Formula & Symmetry & System & Method & Remark & Result \\
\hline
IrNi3Si2 & P-3m1 & - & DFT-PBEsol & - & density of states within about 0.2 eV of the Fermi level 0.408 states/eV per atom \\
Heusler TiNi2Al & - & - & DFT-PBE & - & density of states within about 0.2 eV of the Fermi level 0.880 states/eV per atom; mean Fermi velocity 3.024 10⁵ m/s \\
α-MnTe & - & (0001)-plane biaxial strain: -2% & DFT-PBE & doubtful & density of states within about 0.2 eV of the Fermi level 0.091 states/eV per atom \\
CuBaH3 & #221 & - & vdW-DF-cx & doubtful & density of states within about 0.2 eV of the Fermi level 0.057 states/eV per atom \\
CuO & P42/mmc & +3% biaxial strain in the (001) plane & PBEsol+D3(BJ) & - & density of states within about 0.2 eV of the Fermi level 0.542 states/eV per atom; mean Fermi velocity 3.105 10⁵ m/s \\
YRh2 & Fd-3m & -2.25% biaxial strain in the (001) plane & PW91 & doubtful: the k-mesh, or the interpolation on it, may be too coarse & density of states within about 0.2 eV of the Fermi level 0.548 states/eV per atom \\
TiPtNi2Si4 & #6 & (001)-plane biaxial strain: +0.8% & DFT (r2SCAN) & - & density of states within about 0.2 eV of the Fermi level 0.310 states/eV per atom \\
ZrWC2 & #187 & (0001)-plane biaxial strain: -1.2% & DFT-PBEsol & - & density of states within about 0.2 eV of the Fermi level 0.635 states/eV per atom; mean Fermi velocity 3.233 10⁵ m/s; energy relative to the unstrained cell 6.716 meV/atom; mean in-plane stress, positive in tension -7.473 GPa \\
CuGaSe2 & P63/mmc & -1.5% biaxial strain in the (0001) plane & DFT-PBE & doubtful & density of states within about 0.2 eV of the Fermi level 0.059 states/eV per atom \\
FeB-type TiSi & #62 & -1% strain applied along the [100] axis & DFT-PBEsol & - & density of states within about 0.2 eV of the Fermi level 0.309 states/eV per atom \\
MoReSe4 & #8 & - & r²SCAN+rVV10 & - & density of states within about 0.2 eV of the Fermi level 0.442 states/eV per atom \\
Be2TiScSi2 & P-3m1 & at 4 GPa & DFT (LDA) & - & density of states within about 0.2 eV of the Fermi level 0.364 states/eV per atom \\